Crystal & System & Functional & Remark & Result \\
\hline
the reaction Ru(Me-amd)2(CO)2* + O* → Ru(Me-amd)(CO)2* + CH3NC(CH3)(O)NCH3* on Ru(0001) & Me-amd: N,N'-dimethylacetamidinate & harmonic transition-state theory on RPBE//rev-vdW-DF2 & a ligand is bound by another atom than usual; the saddle is only one stage's, and another may be higher; the barrier may be far too high, as the path may not begin at the reactant's lowest pose; DFT didn't follow the whole path & common logarithm of the rate constant of the back reaction in s⁻¹ per site, at 300 °C and unit coverages -0.1 \\
InGaZnO₄ (amorphous, quench rate = 3 K/ps) & In atom (bonded to 6 O; 3.49 Å from the defect) at interstitial H (charge -1; as H on metal; nearest metals Ga at 1.8 Å, In at 1.9 Å, Ga at 2.6 Å, In at 2.8 Å and Zn at 3.5 Å) & HSE06 on r2SCAN geometries & such values missed their lab check, which had only other elements; a learned potential made the glass; usually not the lowest form at this charge; includes a lasting rearrangement of the glass; the sign means little, as η is near 1 & QCC C_Q for In-115 101 MHz \\
N₂H₄(ad) → 2 NH₂(ad) on Ir(111) (CH₂CHCH₂ precoverage: 2.9 nm⁻²) & 1.03 nm² cell & rev-vdW-DF2 & the layer rearranges into a higher form than its reference, and a lower one may exist & r‡(N–N), breaking bond 1.82 angstrom; magnitude of the imaginary frequency at the transition state in the rigid-slab approximation 354 cm⁻¹; transition-state net Bader charge of the adsorbate 0.05 e; zero-point vibrational energy correction to the forward reaction barrier -0.08 eV \\
gas-phase abstraction Cu(CH3COCHCOCH3)2 + O → Cu(CH₃C(O)CHC(CH₂)O)(CH3COCHCOCH3) + OH & acac: acetylacetonate & ωB97X-D3(BJ) & - & ΔS‡(298 K, 1 bar), quartet surface, from separated reactants -110.7 J/(mol K); ΔZPE‡ (quartet path, from separated reactants) -15.8 kJ/mol \\